DFT results

We ran r2SCAN+rVV10 on BiSb (R$\bar{3}$m) and found that its ħω_p (intraband, unscreened) is 1.90 eV, its lowest plasmon energy is 14.82 eV, its quasi-static Q$_{LSPR}$ (−ε$_1$/ε$_2$) at 633 nm is 0.15, its absorptance averaged over the solar spectrum in the opaque limit is 28 %, its visible light transmittance of a 10 nm film is 8 % and its hyperbolic bandwidth is 0.00 eV. We ran r²SCAN on SrLaY$_2$S$_4$ (P2/m) and found that its ħω_p (intraband, unscreened) is 4.62 eV, its minimum unscreened plasma energy over polarizations is 4.41 eV, its lowest plasmon energy is 2.60 eV, its optical transparency window width ΔE above the plasmon is 0.00 eV, its quasi-static Q$_{LSPR}$ (−ε$_1$/ε$_2$) at 633 nm is 1.3 and its absorptance averaged over the solar spectrum in the opaque limit is 37 %. When La$_3$Pd$_4$As$_4$ (Immm) is calculated with r²SCAN, the ħω_p (intraband, unscreened) is 2.46 eV, the minimum unscreened plasma energy over polarizations is 1.21 eV, the lowest plasmon energy is 12.88 eV, the absorptance averaged over the solar spectrum in the opaque limit is 54 %, the visible light transmittance of a 10 nm film is 35 % and the hyperbolic bandwidth is 0.21 eV. We ran r2SCAN+rVV10 on Y$_6$Se$_5$ (C2/m) and found that its ħω_p (intraband, unscreened) is 2.66 eV, its minimum unscreened plasma energy over polarizations is 2.55 eV, its lowest plasmon energy is 12.45 eV, its quasi-static Q$_{LSPR}$ (−ε$_1$/ε$_2$) at 633 nm is 1.0, its absorptance averaged over the solar spectrum in the opaque limit is 39 % and its visible light transmittance of a 10 nm film is 54 %. We ran r²SCAN on TaNb$_2$In (Cmmm) and found that its ħω_p (intraband, unscreened) is 5.48 eV, its minimum unscreened plasma energy over polarizations is 4.21 eV, its lowest plasmon energy is 19.08 eV, its absorptance averaged over the solar spectrum in the opaque limit is 39 %, its visible light transmittance of a 10 nm film is 20 % and its hyperbolic bandwidth is 0.00 eV. We ran r²SCAN on YPdGe$_2$ (Cmcm) and found that its ħω_p (intraband, unscreened) is 4.71 eV, its minimum unscreened plasma energy over polarizations is 2.91 eV, its lowest plasmon energy is 15.04 eV, its absorptance averaged over the solar spectrum in the opaque limit is 42 %, its visible light transmittance of a 10 nm film is 26 % and its hyperbolic bandwidth is 0.00 eV. When ZrTiSbAs (P-3m1) is calculated with r²SCAN, the ħω_p (intraband, unscreened) is 2.31 eV, the minimum unscreened plasma energy over polarizations is 1.93 eV, the lowest plasmon energy is 17.94 eV, the absorptance averaged over the solar spectrum in the opaque limit is 47 %, the visible light transmittance of a 10 nm film is 27 % and the hyperbolic bandwidth is 0.00 eV. When TaIrSi (Pnma) is calculated with r²SCAN, the ħω_p (intraband, unscreened) is 1.95 eV, the minimum unscreened plasma energy over polarizations is 1.69 eV, the absorptance averaged over the solar spectrum in the opaque limit is 47 %, the visible light transmittance of a 10 nm film is 18 % and the mean imaginary dielectric constant ε₂ due to interband transitions at wavelengths of 800 to 2500 nm is 24. We ran r²SCAN on La$_2$ZrPt$_3$Si$_4$ (P$\bar{4}$m2) and found that its ħω_p (intraband, unscreened) is 3.19 eV, its minimum unscreened plasma energy over polarizations is 1.29 eV, its lowest plasmon energy is 15.85 eV, its absorptance averaged over the solar spectrum in the opaque limit is 47 %, its visible light transmittance of a 10 nm film is 25 % and its hyperbolic bandwidth is 0.00 eV. When NiPtGe$_2$ (Pmc2$_1$) is calculated with r²SCAN, the ħω_p (intraband, unscreened) is 4.34 eV, the minimum unscreened plasma energy over polarizations is 3.38 eV, the lowest plasmon energy is 18.95 eV, the absorptance averaged over the solar spectrum in the opaque limit is 44 %, the visible light transmittance of a 10 nm film is 21 % and the hyperbolic bandwidth is 0.00 eV. We ran r²SCAN on Zr$_2$Ta (Cm) and found that its ħω_p (intraband, unscreened) is 3.52 eV, its minimum unscreened plasma energy over polarizations is 2.81 eV, its lowest plasmon energy is 17.81 eV, its quasi-static Q$_{LSPR}$ (−ε$_1$/ε$_2$) at 633 nm is 0.38, its absorptance averaged over the solar spectrum in the opaque limit is 35 % and its visible light transmittance of a 10 nm film is 28 %. When Ir$_5$Zn$_2$SiB$_2$ (P4/mbm) is calculated with r²SCAN, the ħω_p (intraband, unscreened) is 3.79 eV, the minimum unscreened plasma energy over polarizations is 3.15 eV, the lowest plasmon energy is 22.06 eV, the absorptance averaged over the solar spectrum in the opaque limit is 50 %, the visible light transmittance of a 10 nm film is 25 % and the hyperbolic bandwidth is 0.00 eV. When YbNiH$_3$ (Pm$\bar{3}$m) is calculated with r²SCAN, the ħω_p (intraband, unscreened) is 3.90 eV, the lowest plasmon energy is 1.66 eV, the optical transparency window width ΔE above the plasmon is 0.02 eV, the absorptance averaged over the solar spectrum in the opaque limit is 47 %, the visible light transmittance of a 10 nm film is 52 % and the mean imaginary dielectric constant ε₂ due to interband transitions at wavelengths of 800 to 2500 nm is 21. We ran r²SCAN on BaMg$_2$InGe (I4mm) and found that its ħω_p (intraband, unscreened) is 3.66 eV, its minimum unscreened plasma energy over polarizations is 2.30 eV, its lowest plasmon energy is 11.24 eV, its quasi-static Q$_{LSPR}$ (−ε$_1$/ε$_2$) at 633 nm is 0.01, its absorptance averaged over the solar spectrum in the opaque limit is 49 % and its visible light transmittance of a 10 nm film is 28 %. When Mn4Ni2GeSi (P-4m2) is calculated with r²SCAN, the ħω_p (intraband, unscreened) is 2.90 eV, the minimum unscreened plasma energy over polarizations is 2.75 eV, the lowest plasmon energy is 17.89 eV, the absorptance averaged over the solar spectrum in the opaque limit is 46 %, the visible light transmittance of a 10 nm film is 23 % and the hyperbolic bandwidth is 0.00 eV. We ran r²SCAN on cubic CuIr$_2$S$_4$ and found that its ħω_p (intraband, unscreened) is 2.26 eV, its lowest plasmon energy is 1.03 eV, its optical transparency window width ΔE above the plasmon is 0.00 eV, its absorptance averaged over the solar spectrum in the opaque limit is 65 %, its visible light transmittance of a 10 nm film is 43 % and its mean imaginary dielectric constant ε₂ due to interband transitions at wavelengths of 800 to 2500 nm is 8.3.